DFT results

Q: What does DFT-HSE06 give for S substituting for P in B2PN (space group P-4m2) (12.5% S)?
A: The computed largest spacing between adjacent energy levels near the Fermi level is 1.256 eV and the computed energy gap between occupied and unoccupied states is 0.000 eV.

Task: estimate the PBEsol0 result for Zr substituting for Lu in YLuSe2F2 (space group R-3m) (1 in 4).
Answer: computed largest spacing between adjacent energy levels near the Fermi level 2.043 eV and computed energy gap between occupied and unoccupied states 0.000 eV

Q: What does DFT-PBEsol give for Na₃AsS₄ (space group No. 217)?
A: The computed largest spacing between adjacent energy levels near the Fermi level is 1.412 eV and the computed energy gap between occupied and unoccupied states is 1.412 eV.

In experiments on undoped AlP (phase not stated), the band gap is 2.45 eV (approximate).
Task: estimate the rSCAN result for a neutral P vacancy in AlP (space group Imm2) (under -1% of biaxial strain in the (110) plane, 32-atom cell).
Answer: computed largest spacing between adjacent energy levels near the Fermi level 1.164 eV and computed energy gap between occupied and unoccupied states 0.086 eV

Q: What does optB88-vdW give for Ga₄SnO₈ (space group No. 12)?
A: The computed largest spacing between adjacent energy levels near the Fermi level is 1.755 eV and the computed energy gap between occupied and unoccupied states is 1.755 eV.

Task: estimate the DFT-HSE06 result for InGaAlN3 (space group P3m1).
Answer: computed largest spacing between adjacent energy levels near the Fermi level 1.594 eV and computed energy gap between occupied and unoccupied states 1.594 eV

Q: What does DFT-HSE06 give for zinc-blende SiSn?
A: The computed largest spacing between adjacent energy levels near the Fermi level is 1.116 eV and the computed energy gap between occupied and unoccupied states is 1.116 eV.

Q: What does DFT-PBE give for the As_S defect (site 1 of 4) in HfSnS₄ (space group No. 156) (1 in every 16 substituted)?
A: The computed largest spacing between adjacent energy levels near the Fermi level is 0.330 eV and the computed energy gap between occupied and unoccupied states is 0.000 eV.

As measured, undoped BaGa4Se7 (Pc) has a band gap of 2.64 eV.
Q: What does DFT-PBEsol give for the S_Se defect (site 7 of 7) in BaGa₄Se₇ (space group No. 7) (1 in every 14 substituted)?
A: The computed largest spacing between adjacent energy levels near the Fermi level is 1.532 eV and the computed energy gap between occupied and unoccupied states is 1.532 eV.

Q: What does r²SCAN+D3(BJ) give for BeCl₂ (space group No. 15)?
A: The computed largest spacing between adjacent energy levels near the Fermi level is 7.091 eV and the computed energy gap between occupied and unoccupied states is 7.091 eV.

As measured, Pb0.5Sr0.5TiO3 (alloy) has an optical gap of 3.55 eV (film).
Task: estimate the DFT-PBEsol result for SrPbTi₂O₆ (space group No. 25).
Answer: computed largest spacing between adjacent energy levels near the Fermi level 2.095 eV and computed energy gap between occupied and unoccupied states 2.095 eV

Experimentally, CdAs2 (I4122) has a band gap of 1.0 eV (298 K).
Task: estimate the DFT-PBEsol result for CdAs2 (space group I4122).
Answer: computed largest spacing between adjacent energy levels near the Fermi level 0.275 eV and computed energy gap between occupied and unoccupied states 0.275 eV